DFT results

Ta in Fd$\bar{3}$m, #227 by HSEsol -> computed band gap E$_{g}$ 0.00 eV [experiment: Ta (phase not stated): band gap = 0 eV (a metal, no gap)]
ordered Ga$_{0.2}$Al$_{0.8}$N in I4/m, #87 by GGA-PBEsol (remark: without LO-TO splitting) -> highest phonon wavenumber at q = 0 (without LO–TO splitting) 686 cm⁻¹
Sc2HfPd in P4/mmm by N12-SX -> average DOS within approximately ±0.2 eV of the Fermi level 0.706 states/eV per atom, mean carrier speed at the Fermi energy 4.206 10⁵ m/s
AlAu$_{2}$GaO$_{4}$ in R$\bar{3}$m, #166 by r2SCAN+D3(BJ)-ATM (remark: without LO-TO splitting) -> highest phonon wavenumber at q = 0 (without LO–TO splitting) 741 cm⁻¹
C$_{16}$H$_{28}$CuN$_{2}$O$_{2}$ in C2/c, #15 by LDA+U -> highest spin magnetic moment among all atomic sites 0.588 μ_B
Mg2SiO4 in P-3m1, -2.4% biaxial strain in the (0001) plane by PET-MAD-S 1.6 (machine-learned potential) -> strain energy per atom 9.834 meV per atom, ⟨σ$_{∥}$⟩ (tension positive) -6.572 GPa
CoIr$_{2}$PdSi$_{2}$ in P3m1, #156, -2% biaxial strain in the (0001) plane by r2SCAN+rVV10 -> average volume per atom 12.9 Å^3/atom
HgNiSn$_{2}$U$_{2}$ in P$\bar{6}$m2, #187 by AM05 -> magnetization M 0.76 μB/atom